First-principles data

formula; system; theory; remark; mean polar displacement of Zr along a [Å]; mean polar displacement of Zr along b [Å]; mean polar displacement of Zr along c [Å]
perovskite SrZrO3 with 1 N and 1 F both substituting for O per 8 formula units; most stable configuration found, fully relaxed, P1 symmetry, pseudocubic a ≤ b ≤ c; r²SCAN+rVV10; "not checked against measurements; includes local shifts around the defects"; 0.010; 0.008; 0.001
perovskite SrZrO3 with 1 W for Zr and 1 Sr vacancy in 8 formula units; lowest arrangement found, stress-free, space group P1, pseudocubic axes a ≤ b ≤ c; r²SCAN+rVV10; "not checked against measurements; includes local shifts around the defects"; 0.016; 0.013; 0.039